Simulation summary

| crystal | space group | system | theory | result |
|---|---|---|---|---|
| HfIrCu | Cmcm | -2.25% equibiaxial strain in (010), other strain components zero | PBEsol | lowest optical phonon at the zone centre (negative if imaginary) 85.70 cm⁻¹ |
| fluorite-type CrO2 | - | - | GAM | lowest optical phonon at the zone centre (negative if imaginary) 319.9 cm⁻¹ |
| Hf3Pd | P4/mmm | - | LDA | formation energy -0.39 eV per atom |
| HgCdS2 | Cm | - | BEEF-vdW | formation energy -0.37 eV per atom |
| Cu2ZnSnS2Te2 | Fmm2 | at 4 GPa | PBEsol | lowest optical phonon at the zone centre (negative if imaginary) 41.56 cm⁻¹ |
| Zr4AuGaN2 | P-6m2 | - | r²SCAN | lattice constant a 3.287 Å; lattice constant c 13.95 Å; density 8.390 g/cm³; mean distance to the nearest neighbour 2.437 Å |
| Sc2GaAlN4 | P4/mmm | under biaxial strain of -1.2% in the (001) plane | LAK | calculated band gap 1.14 eV |
| Sc5AlN6 | P2/m | - | MACE-MPA-0 (machine-learned potential) | lowest optical phonon at the zone centre (negative if imaginary) 156.7 cm⁻¹ |
| SnPt3S8 | C2/m | - | optB88-vdW | calculated band gap 0.51 eV |
| KAlSe2 | I4/mcm | - | HSE06 | calculated smallest direct gap 4.048 eV |
| LiNbO3-type ZnGeO3 | - | [1-100], [11-20] shear strain component = +5.4% | PBEsol | lowest optical phonon at the zone centre (negative if imaginary) 122.4 cm⁻¹; mean electronic relative permittivity 4.862; long-wavelength refractive index (mean over directions) 2.205 |
| Cd4SSeTe2 | P-42m | - | PET-MAD-S 1.6 (machine-learned potential) | shear modulus (Hill average) 12.75 GPa; Young's modulus (Hill average) 34.89 GPa; elastic constant C11 53.53 GPa; elastic constant C12 39.35 GPa; elastic constant C13 38.99 GPa; elastic constant C33 55.63 GPa |